Simulation summary

Within hybrid DFT (HSE06), Y₂In₂AlN₅ in R-3m is found to have an atomic volume of 12 Å³ per atom. Within SCAN, HfAlC₂ in P4/mmm (-1.2% uniaxial strain parallel to [001]) is found to have a DOS near EF (about ±0.2 eV) of 0.571 states/eV per atom, an avg. Fermi velocity vF of 4.690 10⁵ m/s, a strain-induced change in total energy of 1.539 meV/atom and a σ_uniaxial (tensile > 0) of -3.761 GPa. Within PET-OMat-S (machine-learned potential), MgZnIn in F-43m (on the lattice of MgAuIn) is found to have a lowest zone-centre optic mode frequency (negative when imaginary) of 127.7 cm-1. MoGeC₂ in P3m1 was studied in MS1, where its atomic volume equals 12 Å³ per atom. Within optB88-vdW, Tl3NbO4 in Imm2 (remark: doubtful: it includes the strain energy of another functional's geometry) is found to have an E_f of -1.7 eV per atom. Within DFT (r2SCAN), layered LCO (ε = +3.6% along [1-100], all other strain components zero) is found to have a ⟨dNN⟩ of 1.968 Å, a minimum first-shell coordination distance d_min of Co of 1.925 Å and a first-shell Co bond distance (max.) of 1.945 Å. lithium fluorosilicate in P-31m was studied in DFT (r2SCAN), where its effective mass of electrons equals 0.69 m₀. tau-manganese aluminum in P4/mmm was studied in DFT (r2SCAN) (remark: without LO-TO splitting), where its highest phonon wavenumber at q = 0 (without LO–TO splitting) equals 330 cm-1. Within DFT (r2SCAN), BaCdBiH in P3m1 (on the lattice of BaMgBiH) is found to have a calculated direct band gap of 0.722 eV. Within PET-OMat-S (machine-learned potential), Cu3AuSn2 in P-3m1 is found to have an atomic volume of 17 Å³ per atom. Within DFT-PBEsol, ZrCoNiSi₂ in I-4m2 (-1% uniaxial strain parallel to [001]) is found to have an atomic volume of 13 Å³ per atom. Within WC, Ca₃PCl₃ in Cmmm is found to have a calculated direct band gap of 1.707 eV.